an extra F atom in amorphous Al60Ti40, in one cell, at the highest saddle of the easiest endless path, with nearby atoms Al 2.01, Al 2.04, Ti 2.06, Ti 2.26, Ti 2.30 Å away, without zero-point energy by RPBE on rescaled r2SCAN geometries (remark: not checked against measurements; the chain of hops may not join up in DFT; for H in metallic glasses such barriers are mostly above the measured ones; a learned potential made the glass) -> activation energy of permeation (per atom, from F2 gas) -1.51 eV, activation energy of diffusion 1.54 eV
an extra He atom in amorphous Ti37Al27C36, mean over cells, without zero-point energy by PBEsol on rescaled r2SCAN geometries (remark: not checked against measurements; a cell of the glass isn't fully settled; the settled glass's own saddles weren't calculated, which makes the barrier unsure; for H in metallic glasses such barriers are mostly above the measured ones; a learned potential made the glass) -> activation energy of permeation (per atom, from He gas) 2.67 eV
added fluorine atom in amorphous W2C, in one simulation cell, at the highest saddle point of the most favorable long-range diffusion path, 1.98, 2.07 and 2.11 Å from neighboring W atoms, excluding zero-point energy by DFT-r2SCAN (remark: not checked against measurements; the search's rougher settings may have chosen the wrong site or path; the chain of hops may not join up in DFT; for H in metallic glasses such barriers are mostly above the measured ones; a learned potential made the glass) -> activation energy of permeation (per atom, from F2 gas) 0.84 eV
added helium atom in amorphous W2N, average over simulation cells, zero-point energy not included by RPBE on rescaled r2SCAN geometries (remark: not checked against measurements; leaves out a cell with no converged saddle; for H in metallic glasses such barriers are mostly above the measured ones; a learned potential made the glass) -> activation energy of permeation (per atom, from He gas) 4.25 eV, activation energy of diffusion 3.04 eV
added chlorine atom in amorphous W64B20N16, average over simulation cells, zero-point energy not included by PBEsol on rescaled r2SCAN geometries (remark: not checked against measurements; an unconverged hop may be higher; leaves out a cell with no converged saddle; for H in metallic glasses such barriers are mostly above the measured ones; a learned potential made the glass) -> activation energy of permeation (per atom, from Cl2 gas) 4.72 eV
added argon atom in amorphous Ru50Ta50, in one cell, at the highest saddle of the easiest endless path, with nearby atoms Ru 2.33, Ru 2.45, Ta 2.45, Ta 2.54, Ta 2.71, Ta 3.03 Å away, without zero-point energy by DFT-r2SCAN (remark: not checked against measurements; the chain of hops may not join up in DFT; for H in metallic glasses such barriers are mostly above the measured ones; a learned potential made the glass) -> activation energy of permeation (per atom, from Ar gas) 8.94 eV, activation energy of diffusion 2.60 eV
added hydrogen atom in amorphous W64B20N16, in one simulation cell, at the highest saddle point of the most favorable long-range diffusion path, 1.79, 1.81 and 1.83 Å from neighboring W atoms, excluding zero-point energy by DFT-r2SCAN (remark: not checked against measurements; for H in metallic glasses such barriers are mostly above the measured ones; a learned potential made the glass) -> activation energy of permeation (per atom, from H2 gas) 0.84 eV, activation energy of diffusion 0.86 eV
an extra He atom in amorphous Ru50Ta50, in one cell, at the highest saddle of the easiest endless path, with nearby atoms Ta 1.81, Ta 2.08, Ru 2.27 Å away, without zero-point energy by PBEsol on rescaled r2SCAN geometries (remark: not checked against measurements; for H in metallic glasses such barriers are mostly above the measured ones; a learned potential made the glass) -> activation energy of permeation (per atom, from He gas) 3.89 eV, activation energy of diffusion 1.57 eV
added hydrogen atom in amorphous W36Si14N50, single cell, highest saddle of the easiest percolating path, neighbours W 1.68, N 1.89, N 2.15 Å, no ZPE by DFT-r2SCAN (remark: not checked against measurements; for H in metallic glasses such barriers are mostly above the measured ones; a learned potential made the glass) -> activation energy of permeation (per atom, from H2 gas) 1.24 eV
an extra B atom in amorphous Ta36Si14N50, in one cell, at the highest saddle of the easiest endless path, with nearby atoms N 1.87, Si 1.96, Ta 2.07, Ta 2.11, Ta 2.19 Å away, without zero-point energy by RPBE on rescaled r2SCAN geometries (remark: not checked against measurements; for H in metallic glasses such barriers are mostly above the measured ones; a learned potential made the glass) -> activation energy of permeation (per atom, from α-rhombohedral B) 1.92 eV, activation energy of diffusion 1.86 eV
added argon atom in amorphous TiSi, in one cell, at the highest saddle of the easiest endless path, with nearby atoms Ti 2.34, Ti 2.40, Ti 2.45, Si 2.68 Å away, without zero-point energy by RPBE on rescaled r2SCAN geometries (remark: not checked against measurements; the chain of hops may not join up in DFT; for H in metallic glasses such barriers are mostly above the measured ones; a learned potential made the glass) -> activation energy of permeation (per atom, from Ar gas) 7.05 eV
added fluorine atom in amorphous W36Si14N50, average over simulation cells, zero-point energy not included by PBEsol on rescaled r2SCAN geometries (remark: not checked against measurements; a cell of the glass isn't fully settled; the settled glass's own saddles weren't calculated, which makes the barrier unsure; an unconverged hop may be higher; for H in metallic glasses such barriers are mostly above the measured ones; a learned potential made the glass) -> activation energy of permeation (per atom, from F2 gas) -0.55 eV
added oxygen atom in amorphous Zr41Si11N48, in one simulation cell, at the highest saddle point of the most favorable long-range diffusion path, 2.01, 2.04 and 2.14 Å from neighboring Zr atoms, excluding zero-point energy by PBEsol on rescaled r2SCAN geometries (remark: not checked against measurements; for H in metallic glasses such barriers are mostly above the measured ones; a learned potential made the glass) -> activation energy of permeation (per atom, from triplet O2 gas) -2.21 eV
added oxygen atom in amorphous Ni60Nb40, in one cell, at the highest saddle of the easiest endless path, with nearby atoms Nb 1.96, Ni 1.97, Nb 2.01, Ni 2.09, Nb 2.19 Å away, without zero-point energy by RPBE on rescaled r2SCAN geometries (remark: not checked against measurements; for H in metallic glasses such barriers are mostly above the measured ones; a learned potential made the glass) -> activation energy of permeation (per atom, from triplet O2 gas) -1.28 eV, activation energy of diffusion 1.71 eV
an extra Br atom in amorphous Ta2N, in one cell, at the highest saddle of the easiest endless path, with nearby atoms Ta 2.42, Ta 2.43, Ta 2.56, N 2.66, Ta 2.67, N 2.72, N 2.73, Ta 2.76, Ta 2.95 Å away, without zero-point energy by PBEsol on rescaled r2SCAN geometries (remark: not checked against measurements; an unconverged hop may be higher; for H in metallic glasses such barriers are mostly above the measured ones; a learned potential made the glass) -> activation energy of permeation (per atom, from Br2 gas) 4.70 eV
added nitrogen atom in amorphous TiN, single supercell, highest saddle of the minimax percolating path, d(N) = 1.40 Å, d(Ti) = 2.01, 2.04, 2.54 Å, ZPE-uncorrected by DFT-r2SCAN (remark: not checked against measurements; exchange with the host's own atoms wasn't searched, and may be easier; for H in metallic glasses such barriers are mostly above the measured ones; a learned potential made the glass) -> activation energy of permeation (per atom, from N2 gas) 1.55 eV, activation energy of diffusion 3.91 eV
an extra S atom in amorphous WSi2, in one cell, at the highest saddle of the easiest endless path, with nearby atoms Si 2.17, W 2.36, W 2.37, Si 2.45, W 2.78 Å away, without zero-point energy by PBEsol on rescaled r2SCAN geometries (remark: not checked against measurements; for H in metallic glasses such barriers are mostly above the measured ones; a learned potential made the glass) -> activation energy of permeation (per atom, from triplet S2 gas) 2.29 eV
added helium atom in amorphous WN, in one cell, at the highest saddle of the easiest endless path, with nearby atoms N 1.97, N 2.00, N 2.01, N 2.10, W 2.16, W 2.44, W 2.51, W 2.72 Å away, without zero-point energy by RPBE on rescaled r2SCAN geometries (remark: not checked against measurements; for H in metallic glasses such barriers are mostly above the measured ones; a learned potential made the glass) -> activation energy of permeation (per atom, from He gas) 2.94 eV, activation energy of diffusion 2.17 eV
added chlorine atom in amorphous TiSi, in one cell, at the highest saddle of the easiest endless path, with nearby atoms Ti 2.22, Ti 2.43, Si 2.53, Ti 2.75 Å away, without zero-point energy by RPBE on rescaled r2SCAN geometries (remark: not checked against measurements; a saddle's energy may be too low, if the glass itself settled; an unconverged hop may be higher; for H in metallic glasses such barriers are mostly above the measured ones; a learned potential made the glass) -> activation energy of permeation (per atom, from Cl2 gas) 2.09 eV
an extra F atom in amorphous Ta4N, mean over cells, without zero-point energy by RPBE on rescaled r2SCAN geometries (remark: not checked against measurements; for H in metallic glasses such barriers are mostly above the measured ones; a learned potential made the glass) -> activation energy of permeation (per atom, from F2 gas) -0.58 eV
added carbon atom in amorphous Ta75Si25, in one cell, at the highest saddle of the easiest endless path, with nearby atoms Si 1.95, Ta 2.04, Ta 2.06, Ta 2.16, Ta 2.46 Å away, without zero-point energy by PBEsol on rescaled r2SCAN geometries (remark: not checked against measurements; for H in metallic glasses such barriers are mostly above the measured ones; a learned potential made the glass) -> activation energy of permeation (per atom, from diamond) 1.15 eV, activation energy of diffusion 2.63 eV